When a (100)-oriented surface of CuAsTe [Pnma, #62] is calculated with PET-MAD, on structures that it relaxed and DFT didn't (remark: on (100), next to Cu and Te), the activation energy for dissociative chemisorption of H2(g) (ML potential energies and geometries) is 1.35 eV, the activation energy for H2* dissociation (ML potential energies and geometries) is 1.41 eV, the transition-state energy for H2 dissociation (MLIP energies and geometries) is 1.35 eV and the MLIP energy of adjacent coadsorbed H2 fragments (MLIP-relaxed structures) is 1.32 eV.

When the (0001) surface of Pd12Cu3Sb4 [P63/m] is calculated with PET-MAD, on structures that it relaxed and DFT didn't (remark: on (0001), with the saddle 0.16 eV below the gas), the activation energy for dissociative chemisorption of H2(g) (ML potential energies and geometries) is 0.00 eV.